LiZnI3 (P-1)
functional: HSE06
computed Eg^dir: 4.33 eV
bandgap calculated with spin–orbit coupling (SOC): 3.85 eV
computed smallest same-k valence-to-conduction gap with SOC: 4.05 eV

Y₂CuIn₃ (P3m1)
functional: r2SCAN
unscreened free-electron (Drude) plasma energy: 2.11 eV
unscreened plasma energy (minimum over polarisation directions): 1.39 eV
lowest-energy plasmon: 12.08 eV
opaque-surface solar absorptance α_sol: 46 %
visible light transmittance of a 10 nm film: 21 %
hyperbolic window width: 0.02 eV

CaCu₂P₄ (Fddd)
functional: r2SCAN
optical absorption per unit volume of a small spherical particle in water between 400 and 700 nm: 7.3 μm²/μm³
optical absorption per unit volume of a small spherical particle in water between 700 and 1350 nm: 2.7 μm²/μm³

K3PmSb2Te6 (C2/m)
functional: r2SCAN+rVV10 shifted to the HSE06 gap
refractive index at 589 nm normal to the ab plane: 3.42
RI at 589 nm (along b): 5.40
refractive index for 589 nm light polarised parallel to the a-axis: 5.55

YRh2Pd3 (Cmmm)
functional: r2SCAN
elastic stiffness C11: 262 GPa
elastic stiffness C12: 134 GPa
elastic stiffness C13: 120 GPa
elastic stiffness C22: 259 GPa
elastic stiffness C23: 98.6 GPa
elastic stiffness C33: 312 GPa

C3H10Br3HgN (P21/c)
functional: r2SCAN+rVV10
nitrogen 2p occupation number per atom: 2.9
occupied N 2p band center relative to the valence band maximum: -6.76 eV
hydrogen 1s occupation number per atom: 0.6
occupied H 1s band center relative to the valence band maximum: -5.15 eV
mercury 5d occupation number per atom: 10
occupied Hg 5d band center relative to the valence band maximum: -5.37 eV

CaZnSn (Pnma)
functional: r2SCAN
average QTAIM charge of Ca: 1.36 e
average QTAIM charge of Zn: -0.21 e
average QTAIM charge of Sn: -1.15 e

Lu₆RuO₁₂ (R3̄)
functional: r2SCAN
average QTAIM charge of Lu: 2.22 e
average QTAIM charge of Ru: 2.23 e
average QTAIM charge of O: -1.29 e

Ca₄CuZn (P4/mmm)
functional: r2SCAN
magnetization: 0.013 T
Fermi-level spin polarization: -23 %

ThS₂Cl₂ (C2/m)
functional: r2SCAN+rVV10
average electron effective mass: 1.30 m_e

Ta₅W₄Cu (P4/mmm)
functional: r2SCAN
hyperbolic window width: 0.00 eV
⟨ε2^inter⟩ (800–2500 nm): 46

TbNiGe₃ (Cmmm)
functional: r2SCAN
terbium 5d occupation number per atom: 2.3
occupied Tb 5d band center relative to the Fermi level: -2.92 eV
nickel 3d occupation number per atom: 8.9
occupied Ni 3d band center relative to the Fermi level: -2.58 eV
germanium 4s occupation number per atom: 1.4
occupied Ge 4s band center relative to the Fermi level: -9.18 eV